DFT results

* ordered Mo$_{0.25}$W$_{0.75}$O$_{2}$ (P-6m2): PBE+D3(BJ) volume 11.6 A^3/atom
* GaAl4P5 (Cm): GGA-PBE a 6.744 Å, b 3.894 Å, c-axis lattice parameter 16.05 Å
* Al$_{4}$PAs$_{2}$Sb (Pmm2), neutral phosphorus vacancy defect (VP), 32-atom cell: revPBE+D3(BJ) calculated highest occupied to lowest unoccupied eigenvalue gap 0.000 eV
* SnSb (tin antimonide) (I-4m2), (100) facet, 14.9 Å film: GGA-PBEsol DOS within ~0.2 eV of E$_{F}$ 0.528 states/eV per atom
* rutile-type silicon dioxide: r²SCAN (remark: doubtful: it includes the strain energy of another functional's geometry) heat of formation -2.80 eV/atom; vs experimental value: formation enthalpy = -874.4 kJ/mol (stishovite, 298 K)
* ZnO (zinc(II) oxide): GGA-PBE (remark: doubtful) static dielectric constant κ 10.8; vs experimental value: static permittivity = 9 (300 K, bulk material)
* (10-10)-oriented MgCdZnTe$_{3}$ surface (P6$_{3}$mc), 3.9 Å film: MACE-MPA-0+D3(BJ) (machine-learned potential) E$_{surf}$ 0.33 J/m^2
* BiSb$_{3}$Se$_{6}$ (Cm), ultrathin sheet, 1 layer: HSE06@PBE calculated energy gap 1.08 eV